DFT results

1. clean Mo(110), C atom (in C8H10O2Ru; bonded to 3 H and C; one of 2 alike) of reacted tricarbonyl(2,3-dimethylbutadiene)ruthenium (split into C8H10O2Ru (on Mo) and CO (on Mo)), coverage 0.89 per nm²: r2SCAN ΔSCF on r2SCAN+rVV10 geometries (remark: its lab check passed, but had no case like this; other products may be lower; the hole is probably overscreened in this small cell; a charge-transfer final state, so the main line may lie higher) core-level C 1s binding energy (from the Fermi level, calibrated to one measured line) 285.04 eV
2. aluminum arsenide, point defect P_Al, charge +2, no free-carrier scattering, 1e20 defects/cm³: PBEsol (partly with r2SCAN force constants) + T-matrix and Boltzmann transport (remark: the same calculation in r2SCAN missed its lab check on dopants that give free carriers; the defect's scattering is probably a little low) lattice thermal conductivity at 300 K (free paths limited by boundaries to 20 nm) 6.56 W/(m K), lattice thermal conductivity at 300 K (free paths limited by boundaries to 100 nm) 14.7 W/(m K), lattice thermal conductivity at 300 K (free paths limited by boundaries to 1000 nm) 30.0 W/(m K)